r2SCAN+rVV10 with HSE06 band edges run on AgMg2InTe4 (space group No. 121), Ag-site vacancy (VAg) (remark: further charges may be stable) finished: emission width at 300 K (electron capture at charge 0) = 0.30 eV
r2SCAN with HSE06 band edges run on CdBeS2 (space group I-42d), V on Cd's site finished: zero phonon line (hole capture at charge 0) = 1.78 eV, relaxation energy (hole capture at charge 0) = 0.58 eV, mean phonon energy (hole capture at charge 0) = 38 meV, lower bound on the Huang Rhys factor (hole capture at charge 0) = 15.0, classical barrier to nonradiative capture (hole capture at charge 0) = 0.63 eV, emission peak if radiative (hole capture at charge 0) = 1.20 eV
HSE run on 2H-molybdenum disulfide (space group No. 194), N dopant on a S site complexed with a Mo-site vacancy (NS–VMo) (remark: the host may rearrange around N_S–v_Mo(-3); N_S–v_Mo(-3) may not be converged; N_S–v_Mo can rearrange into a lower defect; another spin is within 0.1 eV) finished: net spin moment (charge -3) = 2 μB
r²SCAN run on Cu3Sn (space group No. 194), isolated Sc impurity (remark: it replaces Sn) finished: heat of solution at saturation = 1.25 eV, change of volume = 0.4 Å³ per solute atom
r²SCAN run on CdGa4P4S (space group No. 160), (11-20)-oriented surface, top layer CdGa4P4S, then CdGa4P4S, from the bulk band edges finished: ionization potential = 5.53 eV
r2SCAN+rVV10 run on PTeS3 (space group No. 14) finished: exfoliation energy = 16.2 meV/Å², exfoliation energy = 81 meV/atom, layer ionisation energy = 5.48 eV
HSE run on monoclinic wolframite-type copper tungstate, (1 1 0)-oriented surface, top layer O, then O, from the bulk band edges finished: ionization potential = 9.14 eV
r²SCAN run on Y3ZrO6 (space group R-3) finished: nearest neighbours (Zr–O) = 2.09 Å, nearest neighbours (Y–O) = 2.23 Å